## HfTa (Pm-3m), -1.5% biaxial strain in the (001) plane
HSE06 results
calculated band gap Eg: 0.00 eV

## ScBiO4 (Cmmm, #65), +0.5% biaxial strain in the (010) plane
r²SCAN results
median optical transition energy E_med: 6.435 eV
E_strain: 0.788 meV atom⁻¹
mean in-plane stress (negative in compression): 2.279 GPa

## CoRh3P4S4 (R3, #146)
r²SCAN results
orientationally averaged effective hole mass (harmonic average): 0.475 mₑ

## Mn7Ni (I4/mmm, #139)
r²SCAN results
remark: not the ground state; doubtful
cell volume per atom: 10.4 Å^3/atom